Computed values

According to LDA, ScSF (P4/nmm) has a directional harmonic mean hole mass ⟨1/m_h*⟩⁻¹ of 0.490 mₑ.

At the PBEsol level, GdInO3 (P-3m1) (2 + 2 superlattice) (remark: doubtful) shows a directional harmonic mean hole mass ⟨1/m_h*⟩⁻¹ of 0.792 mₑ.